the La-Pt-Al compound LaPt₄Al₆ (P-6m2, hexagonal) was studied in r2SCAN, where its interband ε_2 at 0.5 eV equals 76, its interband ε_2 at 0.75 eV equals 66, its interband ε_2 at 1 eV equals 34, its interband ε_2 at 1.25 eV equals 23, its interband ε_2 at 1.5 eV equals 17 and its interband ε_2 at 2 eV equals 13.
Within r2SCAN, Au2PdAl (Fmmm) is found to have an interband ε_2 at 0.5 eV of 56, an interband ε_2 at 0.75 eV of 38, an interband ε_2 at 1 eV of 33, an interband ε_2 at 1.25 eV of 23, an interband ε_2 at 1.5 eV of 28 and an interband ε_2 at 2 eV of 15.
Ta3Nb3Rh2 (R32) was studied in r2SCAN, where its interband ε_2 at 3 eV equals 20 and its interband ε_2 at 5 eV equals 12.
Cu₃Zn₂Si (copper zinc silicide) (P6₃/mmc, hexagonal) was studied in r2SCAN, where its interband ε_2 at 0.5 eV equals 35, its interband ε_2 at 0.75 eV equals 25, its interband ε_2 at 1 eV equals 20, its interband ε_2 at 1.25 eV equals 31, its interband ε_2 at 1.5 eV equals 37 and its interband ε_2 at 2 eV equals 36.
ZrNiPtZn (I-4m2) was studied in r2SCAN, where its interband ε_2 at 3 eV equals 16 and its interband ε_2 at 5 eV equals 11.
Within r2SCAN+rVV10, Y₄SnBiSe₂ (yttrium tin bismuth selenide) (P2/m, monoclinic) is found to have an interband ε_2 at 0.5 eV of 2.6, an interband ε_2 at 0.75 eV of 5.6, an interband ε_2 at 1 eV of 7.1, an interband ε_2 at 1.25 eV of 8.2, an interband ε_2 at 1.5 eV of 8.5 and an interband ε_2 at 2 eV of 9.4.
Ca3Mg2Al (P4/mmm) was studied in r2SCAN, where its interband ε_2 at 0.5 eV equals 67, its interband ε_2 at 0.75 eV equals 25, its interband ε_2 at 1 eV equals 12, its interband ε_2 at 1.25 eV equals 8.1, its interband ε_2 at 1.5 eV equals 13 and its interband ε_2 at 2 eV equals 12.
the Zr-Au-In compound Zr₆AuIn (P4/mmm, tetragonal) was studied in r2SCAN, where its interband ε_2 at 0.5 eV equals 68, its interband ε_2 at 0.75 eV equals 64, its interband ε_2 at 1 eV equals 51, its interband ε_2 at 1.25 eV equals 41, its interband ε_2 at 1.5 eV equals 33 and its interband ε_2 at 2 eV equals 17.
Ca₂MgSi₂ (calcium magnesium silicide) (C2/m, monoclinic) was studied in r2SCAN, where its interband ε_2 at 3 eV equals 18 and its interband ε_2 at 5 eV equals 5.9.
Within r2SCAN+rVV10, Ba₂RuRhSi₂ (barium ruthenium rhodium silicide) (P-4m2, tetragonal) is found to have an interband ε_2 at 0.5 eV of 12, an interband ε_2 at 0.75 eV of 19, an interband ε_2 at 1 eV of 19, an interband ε_2 at 1.25 eV of 19, an interband ε_2 at 1.5 eV of 15 and an interband ε_2 at 2 eV of 7.1.
Within r2SCAN, the Hf-Bi compound Hf₅Bi (Cmmm, orthorhombic) is found to have an interband ε_2 at 0.5 eV of 72, an interband ε_2 at 0.75 eV of 51, an interband ε_2 at 1 eV of 38, an interband ε_2 at 1.25 eV of 32, an interband ε_2 at 1.5 eV of 26 and an interband ε_2 at 2 eV of 20.
Within r2SCAN, the Hf-Nb-Rh compound Hf₂NbRh₅ (Pbam, orthorhombic) is found to have an interband ε_2 at 3 eV of 19 and an interband ε_2 at 5 eV of 16.
Within r2SCAN, Ti5Au2C3 (R-3m) is found to have an interband ε_2 at 3 eV of 12 and an interband ε_2 at 5 eV of 11.
La₂HfPt₄Ge₃ (lanthanum hafnium platinum germanide) (P-4m2, tetragonal) was studied in r2SCAN, where its interband ε_2 at 3 eV equals 13 and its interband ε_2 at 5 eV equals 9.0.
Within r2SCAN, ordered Mg₀.₅Zn₀.₅Pt (P4/mmm, tetragonal) is found to have an interband ε_2 at 0.5 eV of 92, an interband ε_2 at 0.75 eV of 24, an interband ε_2 at 1 eV of 16, an interband ε_2 at 1.25 eV of 15, an interband ε_2 at 1.5 eV of 17 and an interband ε_2 at 2 eV of 16.
the Ba-In-Sn compound BaIn₂Sn₂ (I4/mmm, tetragonal) was studied in r2SCAN, where its interband ε_2 at 3 eV equals 15 and its interband ε_2 at 5 eV equals 3.8.
the Rh-Cu compound Rh₃Cu₅ (R-3m, rhombohedral) was studied in r2SCAN, where its interband ε_2 at 3 eV equals 11 and its interband ε_2 at 5 eV equals 4.9.
the Hf-Zr-Fe-Rh compound HfZrFeRh (F-43m, cubic) was studied in r2SCAN, where its interband ε_2 at 0.5 eV equals 50, its interband ε_2 at 0.75 eV equals 33, its interband ε_2 at 1 eV equals 31, its interband ε_2 at 1.25 eV equals 29, its interband ε_2 at 1.5 eV equals 21 and its interband ε_2 at 2 eV equals 19.
Within r2SCAN, Rh2InSi (P4/mmm) is found to have an interband ε_2 at 0.5 eV of 23, an interband ε_2 at 0.75 eV of 26, an interband ε_2 at 1 eV of 20, an interband ε_2 at 1.25 eV of 16, an interband ε_2 at 1.5 eV of 14 and an interband ε_2 at 2 eV of 17.
Within r2SCAN+rVV10, LaInBi2 (P4/mmm) is found to have an interband ε_2 at 3 eV of 13 and an interband ε_2 at 5 eV of 7.6.
Within r2SCAN, YScCTe (P-3m1, trigonal) is found to have an interband ε_2 at 3 eV of 7.3 and an interband ε_2 at 5 eV of 9.2.
ZrTiBi4 (I422) was studied in r2SCAN+rVV10, where its interband ε_2 at 0.5 eV equals 56, its interband ε_2 at 0.75 eV equals 43, its interband ε_2 at 1 eV equals 40, its interband ε_2 at 1.25 eV equals 37, its interband ε_2 at 1.5 eV equals 31 and its interband ε_2 at 2 eV equals 31.
lanthanum dialuminide (P6₃/mmc, hexagonal) was studied in r2SCAN, where its interband ε_2 at 3 eV equals 16 and its interband ε_2 at 5 eV equals 8.5.
ZrTeS (P6₃mc, hexagonal) was studied in r2SCAN+rVV10, where its interband ε_2 at 3 eV equals 5.5 and its interband ε_2 at 5 eV equals 9.1.